Computed values

Crystal & Symmetry & Functional & Result \\
\hline
Pd-Pt-Sn compound Pd$_{2}$Pt$_{5}$Sn & Pbam & r2SCAN meta-GGA & L* value 85; colour parameter a* 0.00; b* 4; C*$_{ab}$ 5 \\
PtCoSbO$_{6}$ & P$\bar{3}$1c & r2SCAN+U & formation energy -1.13 eV atom⁻¹ \\
Pd$_{6}$As$_{2}$Se & C2/m & r2SCAN meta-GGA & nearest-neighbour Pd–As distance 2.51 Å; nearest-neighbour Pd–Se distance 2.68 Å \\
La2Pd4CuGe3 & P-4m2 & r2SCAN meta-GGA & electric field gradient V$_{zz}$ at La -3.01 ×10²¹ V/m²; η$_{Q}$(La) 0.48; magnitude of the La quadrupole coupling constant 15.0 MHz; highest La NQR frequency 3.13 MHz; electric field gradient V$_{zz}$ at Cu 4.01 ×10²¹ V/m²; η$_{Q}$(Cu) 0.00 \\
Ca-In-Sn compound CaIn$_{3}$Sn$_{2}$ & Cmmm & r2SCAN meta-GGA & average QTAIM charge of Ca 1.32 e; average QTAIM charge of In -0.21 e; average QTAIM charge of Sn -0.34 e \\
C8H18Cl2N6O4Pt & P-1 & r2SCAN+rVV10 & average QTAIM charge of Pt 0.72 e; average QTAIM charge of C 0.97 e; average QTAIM charge of O -1.25 e; average QTAIM charge of N -1.29 e; average QTAIM charge of H 0.29 e; average QTAIM charge of Cl -0.54 e \\
Sr-Ag-Au-Al compound Sr$_{2}$Ag$_{3}$AuAl$_{4}$ & P$\bar{4}$m2 & r2SCAN meta-GGA & formation energy -0.35 eV atom⁻¹ \\
TiTaCr & Imma & r2SCAN meta-GGA & real part ε$_{1}$ of the complex permittivity for 633 nm light -3.8; imaginary permittivity ε″ at 633 nm 31 \\